DFT results

Calculations on the gas-phase reaction SnF4(OH2) → SnF4 + H2O with CCSD(T)//PBE0-D3(BJ) (remark: not checked against measurements) yield a ΔH_diss(298 K) of the bond of 66.8 kJ/mol. With r2SCAN, we obtain for a Ga atom (bonded to 5 O; to 6 O without the defect; 3.88 Å from the defect) at interstitial H (charge -1; as a hydroxyl; nearest metals Ga at 2.4 Å, Zn at 2.7 Å, Ga at 2.9 Å, In at 3.1 Å and In at 3.2 Å) in amorphous In-Ga-Zn oxide (In:Ga:Zn = 1:3:2) (remark: not checked against measurements; a learned potential made the glass; metals trap two of the electrons, and in HSE06 such forms are almost never as stable as charge +1; includes a lasting rearrangement of the glass; without the cell's charged background, about 0.2 eV higher per unit of positive charge; with the core hole its sign may differ) a Ga 1s binding energy shift in the initial-state approximation, relative to the Ga mean in the pristine film of 0.24 eV and an initial-state chemical shift of the Ga 1s XPS binding energy from the same atom's defect-free value of 0.20 eV. With detailed balance with unit sticking on rev-vdW-DF2, we obtain for NbCl5 adsorbed on Si-terminated NbSi2(10-12) (remark: this method missed its lab check on binding energies) a common logarithm of the desorption rate coefficient k_des in s⁻¹ at 200 °C of -8.2, a common logarithm of the desorption rate coefficient k_des in s⁻¹ at 300 °C of -3.6 and a common logarithm of the desorption rate coefficient k_des in s⁻¹ at 400 °C of -0.4. With PBEsol, we obtain for the monoclinic polymorph of HfO2 (space group P21/c) (clamped to the polar phase's (001) plane at -2% biaxial strain, in its own lowest orientation) (remark: not checked against measurements) a mean static k value at fixed strain of 17.4, an out-of-plane static dielectric constant (constant strain, long axis parallel to the film normal, twofold axis perpendicular to it) of 14.9, a tr(ε_∞)/3 of 4.99, a lowest principal static dielectric constant at constant strain of 14.5, an intermediate principal clamped static permittivity ε^S of 18.2 and a largest principal static relative permittivity ε^S of 19.4. Calculations on Ta- and N-doped o-ZrO2 (Pca2₁), Ta on 12.5% of cation sites and N on 6.25% of anion sites (stress-free, one quasi-random Zr28Ta4O60N4 cell, single domain, axis 1 the long one and 3 along the polarization as counted from fluorite) with r2SCAN (remark: not checked against measurements) yield an elastic stiffness C44 of 86 GPa, an elastic stiffness C55 of 84 GPa and an elastic stiffness C66 of 120 GPa. With transition-state theory on rev-vdW-DF2//r²SCAN+rVV10, we obtain for the reaction O-SiMe3* + AlCl3 → O-AlCl2* + SiMe3Cl (inhibitor's displacement; following O-H* + SiMe3(NMe2) → O-SiMe3* + HNMe2; the grafted Si is bonded to one O of the surface) on alpha-cristobalite SiO2 (101) surface, single silanol coverage 4.9 /nm² (1.63 nm² cell) (remark: not checked against measurements; a higher saddle may lie on the way; other bonds change too) a base-10 logarithm of the per-site rate (s⁻¹, per free site) of barrier crossing from the gas at 1 Torr and 300 °C of 1.2, a base-10 logarithm of the per-site rate (s⁻¹, per free site) of barrier crossing from the gas at 1 Torr and 400 °C of 1.1, a log k (base 10, s⁻¹) referenced to the adsorbed state, T = 100 °C of -4.5, a log k (base 10, s⁻¹) referenced to the adsorbed state, T = 200 °C of -1.0, a log k (base 10, s⁻¹) referenced to the adsorbed state, T = 300 °C of 1.3 and a log k (base 10, s⁻¹) referenced to the adsorbed state, T = 400 °C of 2.9. Calculations on the point defect Ti_{i} in wurtzite GaN (charge +3, spin 1/2, about Cs symmetry, nucleus: Ga with 4 N at 1.93 to 2.05 Å, 4.2 Å from the atom with the most spin, mean of 2 alike) with PBEsol on HSE06 geometries (remark: the isotropic part lacks core polarization) yield an isotropic hf interaction constant a of ⁶⁹Ga of -2.16 MHz and a ⁶⁹Ga anisotropic hyperfine parameter b (A∥ = a + 2b) of -0.48 MHz. With r²SCAN+rVV10, we obtain for GaMe adsorbed on bare Cu(111) (coverage 1.14 per nm², intact) a shortest interfacial Ga-Cu bond, adsorbate Ga to substrate Cu of 2.40 Å, a largest change in Ga-C bond length on adsorption of -0.074 Å and a largest change in C-H bond length on adsorption of -0.004 Å. Calculations on GeH4 adsorbed on Si0.5Ge0.5(100)-2×1 surface with one hydrogen atom bonded to each end of every dimer (1.22 nm² cell, gas at 10 Pa) with transition-state theory on r²SCAN+rVV10 (remark: not checked against measurements; one random arrangement of the alloy) yield a log10 of the equilibrium site occupancy (fraction of sites) by the intact molecule at 250 °C, neglecting reactions of -8.6. Calculations on a 3-atom Ag cluster on Si(100)-(2×1), with one H on each dimer atom (lowest heaped or upright form) with r²SCAN+rVV10 yield a closest Ag···Ag contact within the cluster of 2.65 Å, a shortest bond length to surface Si of 2.62 Å, a Bader net charge on the supported cluster (positive = electron-deficient) of 0.00 e, a net spin magnetisation of the cluster by Hirshfeld partitioning of 0.3 μ_B and a cluster adhesion energy referenced to the unrelaxed gas-phase cluster in its supported shape (positive means bound) of 2.01 eV. Calculations on an O atom (bonded to 3 Ga; 2.45 Å from the defect) at an O vacancy holding one H (charge -1; as H on metal; the missing O was bonded to 3 Ga; nearest metals Ga at 1.5 Å, Ga at 1.6 Å, Ga at 2.1 Å, Ga at 2.7 Å and Ga at 3.4 Å) in amorphous mixed oxide of indium, gallium and zinc in the atomic proportions 1:4:1 with HSE06 on r²SCAN geometries (remark: such values missed their lab check; a learned potential made the glass; metals trap two of the electrons, and in HSE06 such forms are almost never as stable as charge +1) yield a ¹⁷O quadrupole coupling C_Q (eQV_zz/h) of 5.71 MHz. With LAK ΔSCF on r²SCAN geometries, we obtain for a Hf atom (bonded to 6 O at 1.99 to 2.28 Å; 3.2 Å into the monoclinic HfO2(010) from the electrode's outer plane) in a stack of monoclinic HfO2(010) between Pt(111) electrodes (remark: atoms' shifts narrowly missed their lab check; one small model of the interface; the shift's zero is unsure by a few tenths of an eV; the frozen core made Hf's shifts 21% too large in test molecules) a core-level shift (CLS) of Hf 4f from its mean binding energy in (010)-oriented monoclinic HfO2 between 3 and 5.5 Å from the metal of -0.84 eV.